DFT results

formula, space group, case, functional, result
Li₂BaTiO₄, I4̄2m, -, DD-r2SCANH, calculated width of the largest electronic gap close to E_F 7.511 eV; calculated highest occupied to lowest unoccupied eigenvalue gap 7.511 eV
orthorhombic barium metagermanate, -, "(1 0 0)-oriented surface, 4.6 Å film", DFT (PBEsol), conduction band minimum below the vacuum level 1.95 eV